Task: estimate the DFT-PBEsol result for a TlCdBr3(001) slab (Pnma) (7.6 Å thin film).
Answer: E_surf 0.11 J/m2

Experiment gives undoped InGaO3 (β-Ga2O3 type, C2/m) a band gap of 3.3 eV (approximate).
Task: estimate the DFT-HSE06 result for a tellurium dopant on a gallium site in InGaO3 II (7.14% Te doping) (remark: doubtful: the k-mesh, or the interpolation on it, may be too coarse).
Answer: computed largest energy gap near the Fermi level 2.072 eV

Q: What does PET-MAD-S 1.6 (machine-learned potential) give for V3Si2 (P4/mbm) (remark: without LO-TO splitting)?
A: The highest Γ-point phonon frequency is 523 1/cm.

Task: estimate the r2SCAN+SOC result for Zr substituting for Ta (16-fold site) in Ta (P63/mmc) (1 in 36).
Answer: DOS near EF (about ±0.4 eV) 0.813 states/eV per atom